First-principles data

Experiment gives unstrained KNbO3 (Amm2) an electronic permittivity of 4.69 and a refractive index of 2.3. Experiment gives unstrained KNbO3 (orthorhombic, Amm2) a size of the birefringence of 0.1789 (single crystal, at 532 nm).
Q: What does DFT-PBE give for KNbO3 (space group P4mm) (-1.6% biaxial strain in the (001) plane)?
A: The frequency of the lowest Γ-point optical mode (negative values denote imaginary frequencies) is 110.7 cm^-1, the mean electronic dielectric constant ε∞ is 4.915, the polarization-averaged long-wavelength refractive index is 2.217 and the birefringence (ne − no) is -0.368.

Task: estimate the PET-OMAD-S (machine-learned potential) result for SiSb2 (space group Pa-3, cubic).
Answer: frequency of the lowest Γ-point optical mode (negative values denote imaginary frequencies) 48.83 cm^-1

Q: What does AM05 give for Ga2CdO4 (space group I-4, tetragonal)?
A: The frequency of the lowest Γ-point optical mode (negative values denote imaginary frequencies) is 102.2 cm^-1.

Task: estimate the rVV10 result for 2H-CrSe2.
Answer: frequency of the lowest Γ-point optical mode (negative values denote imaginary frequencies) 33.32 cm^-1

Task: estimate the rev-vdW-DF2 result for ReWS2Te2 (space group P-6m2, hexagonal).
Answer: frequency of the lowest Γ-point optical mode (negative values denote imaginary frequencies) 15.19 cm^-1

Q: What does DFT-PBEsol give for SnSc3Ge (space group Pm-3m, cubic)?
A: The frequency of the lowest Γ-point optical mode (negative values denote imaginary frequencies) is 45.58 cm^-1.

Q: What does PET-OMat-S (machine-learned potential) give for Sn3Hf4 (space group P6/mmm, hexagonal)?
A: The frequency of the lowest Γ-point optical mode (negative values denote imaginary frequencies) is 42.72 cm^-1.

Task: estimate the DFT-PBE result for CoHfO3 (space group R-3).
Answer: frequency of the lowest Γ-point optical mode (negative values denote imaginary frequencies) 109.6 cm^-1

Q: What does GFN1-xTB (tight binding) give for ordered Sn0.1875Ge0.8125 (space group P3m1, trigonal)?
A: The frequency of the lowest Γ-point optical mode (negative values denote imaginary frequencies) is 22.39 cm^-1.

Task: estimate the SevenNet-0 (machine-learned potential) result for HfTaN2 (space group P-6m2).
Answer: frequency of the lowest Γ-point optical mode (negative values denote imaginary frequencies) 97.56 cm^-1

Task: estimate the MACE-MPA-0 (machine-learned potential) result for Ca3Zr3In2C2 (space group P-4m2).
Answer: frequency of the lowest Γ-point optical mode (negative values denote imaginary frequencies) -184.0 cm^-1

Task: estimate the DFT (LDA) result for graphite (C) (space group P63/mmc, hexagonal) ((0001) in-plane biaxial strain of +1%) (remark: doubtful).
Answer: frequency of the lowest Γ-point optical mode (negative values denote imaginary frequencies) 37.26 cm^-1

Task: estimate the DFT-PBE result for SiHfCN (space group P4/mmm).
Answer: frequency of the lowest Γ-point optical mode (negative values denote imaginary frequencies) -367.0 cm^-1

Q: What does MACE-MPA-0 (machine-learned potential) give for ZnMg2SSe2 (space group I-4m2, tetragonal)?
A: The frequency of the lowest Γ-point optical mode (negative values denote imaginary frequencies) is 67.18 cm^-1.

Task: estimate the SevenNet-0 (machine-learned potential) result for a sheet of WSSe (+2% biaxial strain in its plane).
Answer: frequency of the lowest Γ-point optical mode (negative values denote imaginary frequencies) 132.4 cm^-1

Q: What does DFT (LDA) give for 1T-PtSe2?
A: The frequency of the lowest Γ-point optical mode (negative values denote imaginary frequencies) is 165.2 cm^-1.

Task: estimate the PET-OMAD-S (machine-learned potential) result for SnCu2Ag (space group Pm, monoclinic).
Answer: frequency of the lowest Γ-point optical mode (negative values denote imaginary frequencies) 64.96 cm^-1

Q: What does DFT-r2SCAN give for AlBN2 (space group R3m) (-2% biaxial strain in the (0001) plane)?
A: The frequency of the lowest Γ-point optical mode (negative values denote imaginary frequencies) is 316.8 cm^-1.

Task: estimate the PET-OMat-S (machine-learned potential) result for trigonal Te (space group P3121).
Answer: frequency of the lowest Γ-point optical mode (negative values denote imaginary frequencies) 78.51 cm^-1

Q: What does MACE-MPA-0 (machine-learned potential) give for Ta2ScRb2O8 (space group P4/mmm, tetragonal)?
A: The frequency of the lowest Γ-point optical mode (negative values denote imaginary frequencies) is -298.8 cm^-1.

Q: What does DFT (LDA) give for MgZnPI (space group P3m1)?
A: The frequency of the lowest Γ-point optical mode (negative values denote imaginary frequencies) is 36.48 cm^-1.

Q: What does MACE-MPA-0+D3(BJ) (machine-learned potential) give for Li2SbNbO6 (space group R-3, rhombohedral)?
A: The frequency of the lowest Γ-point optical mode (negative values denote imaginary frequencies) is 123.8 cm^-1.

Q: What does PET-MAD-S 1.6 (machine-learned potential) give for InAlGaN3 (space group P3m1, trigonal)?
A: The frequency of the lowest Γ-point optical mode (negative values denote imaginary frequencies) is 124.7 cm^-1.

In experiments on AlLiO2 (phase not stated) at ambient pressure, the refractive index is 1.624 (at 589 nm, in the basal plane).
Q: What does DFT-PBE give for alpha-AlLiO2 (space group R-3m, rhombohedral) (at 12 GPa)?
A: The frequency of the lowest Γ-point optical mode (negative values denote imaginary frequencies) is 306.4 cm^-1, the mean electronic dielectric constant ε∞ is 3.079, the polarization-averaged long-wavelength refractive index is 1.755 and the birefringence (ne − no) is -0.054.

Task: estimate the GFN1-xTB (tight binding) result for PtS2 (space group P-3m1, trigonal) ((0001) in-plane biaxial strain of +2%).
Answer: frequency of the lowest Γ-point optical mode (negative values denote imaginary frequencies) -136.9 cm^-1

Task: estimate the DFT-PBEsol result for MoPt2-type Pt2V (space group Immm, orthorhombic).
Answer: frequency of the lowest Γ-point optical mode (negative values denote imaginary frequencies) 110.0 cm^-1

Q: What does DFT-PBE give for SiC7 (space group P-43m, cubic) ((001) in-plane biaxial strain of +2.4%)?
A: The frequency of the lowest Γ-point optical mode (negative values denote imaginary frequencies) is 518.2 cm^-1.

Q: What does PW91 give for CuAu-ordered GaSb0.5As0.5 ((100) in-plane biaxial strain of +1.5%)?
A: The frequency of the lowest Γ-point optical mode (negative values denote imaginary frequencies) is 60.27 cm^-1.

Q: What does SevenNet-0 (machine-learned potential) give for VMo3Ge4Si4 (space group Imm2)?
A: The frequency of the lowest Γ-point optical mode (negative values denote imaginary frequencies) is 93.98 cm^-1.

When BaO2 (I4/mmm) is measured, the refractive index is 1.85 (at 589 nm, greatest principal value).
Task: estimate the DFT-PBEsol result for CaC2-type BaO2.
Answer: frequency of the lowest Γ-point optical mode (negative values denote imaginary frequencies) 162.8 cm^-1, mean electronic dielectric constant ε∞ 3.670 and polarization-averaged long-wavelength refractive index 1.916

Task: estimate the PET-MAD-S 1.6 (machine-learned potential) result for VGaO4 (space group Cmmm, orthorhombic).
Answer: frequency of the lowest Γ-point optical mode (negative values denote imaginary frequencies) -380.3 cm^-1

Task: estimate the PET-OMat-S (machine-learned potential) result for Ti3Ge (space group Pm-3n, cubic).
Answer: frequency of the lowest Γ-point optical mode (negative values denote imaginary frequencies) 125.1 cm^-1